With HSE06+D3(BJ), we obtain for the O interstitial near the amorphous SiO2/monolayer MoS2 interface (0.1 Å into the monolayer MoS2 from interface 1, bonded to 1 S at charge 0, bonded to 1 S at charge -2) (remark: one site in one model; shallow levels aren't counted) a charge state of lowest formation energy for E_F from E_v to E_c of monolayer MoS2 of 0.00 e. Calculations on the reaction O-AlMe(OiPr)* + H2O → O-Al(OH)(OiPr)* + CH4 (co-reactant's ligand exchange; following O-H* + AlMe2(OiPr) → O-AlMe(OiPr)* + CH4; the grafted Al is bonded to two O and one OH of the surface) on hydroxylated m-ZrO2(001) slab carrying 7.5 bridging OH groups per square nanometre (slab area 1.07 nm² per cell) with transition-state theory on RPBE//r2SCAN+rVV10 (remark: r2SCAN+rVV10 missed its lab check on barriers) yield a log10(r/s⁻¹) per free site from the gas at 1 Torr and 200 °C of -5.1, a log10(r/s⁻¹) per free site from the gas at 1 Torr and 300 °C of -4.0, a log10(r/s⁻¹) per free site from the gas at 1 Torr and 400 °C of -3.2, a base-10 logarithm of the forward reaction rate constant (s⁻¹) from the adsorbed complex at 100 °C of 1.9 and a base-10 logarithm of the forward reaction rate constant (s⁻¹) from the adsorbed complex at 200 °C of 4.1. Calculations on the gas-phase CuI···SiCl4 adduct formed prior to ligand exchange to CuCl and SiCl3I (singlet spin state) with ωB97X-D3(BJ) yield a r_Cu–I (bond cleaved in the reaction) of 2.37 Å, a Mayer bond order of the Cu–I bond broken in the reaction of 1.06, a r_Si–Cl (bond cleaved in the reaction) of 2.08 Å, a Mayer bond order of the Si–Cl bond broken in the reaction of 1.00, a copper–chlorine distance for the bond that the reaction forms of 2.26 Å and a Mayer bond index of the Cu-Cl bond that the reaction creates of 0.44. With r2SCAN+rVV10, we obtain for polar orthorhombic (Pca21) Hf0.5Zr0.5O2 with Zn on 6.25% of the cation sites and W on 6.25% of the cation sites (stress-free, one quasi-random Hf14Zr14Zn2W2O64 cell, uniform polarization reversal with oxygen crossing the cation planes, through Pbcm) a V‡ per cation site of 32.47 Å^3 and a theoretical E_gap (at the transition state) of 2.74 eV. Calculations on a free-standing (010) film of 6 cation layers cut from polar orthorhombic (Pca21) ZrO2 (polar axis c, 2×1 cell, bare, doped with 1 La for Zr and 1 interstitial H per 54 Å² cell, dopants in the outermost cation layer) with PBEsol on r2SCAN+rVV10 geometries (remark: the same calculation in r2SCAN+rVV10 missed its lab check; the doped film is only metastable with the dopants in the middle) yield a relative energy of La at this site vs. the film center (negative if more stable here) of -1.416 eV per La. Calculations on a Ga-on-As antisite next to a Ga-on-As antisite (Ga_As–Ga_As) in zinc-blende gallium arsenide in No. 216 (charge -1, spin 1/2, about C1 symmetry, nucleus: As with 4 Ga at 2.44 to 2.47 Å, 3.93 Å from the atom with the most spin) with r2SCAN on HSE06 geometries (remark: sensitive to the k-mesh; the isotropic part lacks core polarization; in a test radical the isotropic part was over 25% off the all-electron value) yield a ⁷⁵As isotropic hyperfine coupling constant a_iso of 67.4 MHz and a ⁷⁵As anisotropic hyperfine constant b (A∥ = a + 2b) of 26.8 MHz. With r2SCAN+rVV10//rev-vdW-DF2, we obtain for Al(N,N'-dimethylacetamidinate)(C2H5)2 on Al-terminated NiAl(100) (Me-amd: N,N'-dimethylacetamidinate) (remark: the same calculation in rev-vdW-DF2 missed its lab check; a bond is so stretched that an adsorbate may be little more than its pieces) an adsorption energy E_ads (negative = bound) of -3.54 eV and a formation energy taking Al(s), CH4(g), NH3(g) and H2(g) as the reference states of 3.47 eV. With PBEsol, we obtain for a single adatom of Pt at a step of type A (square microfacet) on Hf(0001) a shortest distance to an Hf atom at the bottom of the step of 2.61 Å and an absolute Hirshfeld spin magnetic moment at the base of the step of 0.00 μ_B.